Calculated properties

Formula; Case; Theory; Remark; Ge 3d5/2 BE (vs. E_vac of the adsorbate-free surface, one-point calibration to experiment) [eV]; Ge 3d5/2 chemical shift referenced to the substrate's own Ge 3d5/2 line [eV]
clean Ge(100)-p(2×2) with buckled dimers; "surface Ge atom (bonded to 3 Ge, and to Cl of the adsorbate; 0.5 Å below the adsorbate-free surface's top heavy atom) beside reacted Si2Cl6 (split into Cl5Si2 (on Ge) and Cl (on Ge)), coverage = 0.78/nm2"; PBEsol ΔSCF on r2SCAN+rVV10 geometries; "its lab check passed, but had no case like this; a 3p hole stands in for the 3d one; other products may be lower"; 34.28; 0.46